PET-OMAD-S (machine-learned potential) predicts that monoclinic Mg3ZnCd2S3Se3 (Cm, no. 8) has a ΔH_f of -0.98 eV atom⁻¹.

HSE06 predicts that a (110) slab of cubic PdAgZn2 (Fm-3m, no. 225) (8.7 Å film) has a WF of 4.62 eV.

LDA predicts that a (100) slab of tetragonal ScHfTaO6 (P42nm, no. 102) (7.2 Å film) has an ionization potential (IP) of 7.83 eV.

r²SCAN+D3(BJ)-ATM+SOC gives a (110) slab of tetragonal Ta3VW4 (P4/mmm, no. 123) (4.5 Å film) a WF of 4.72 eV.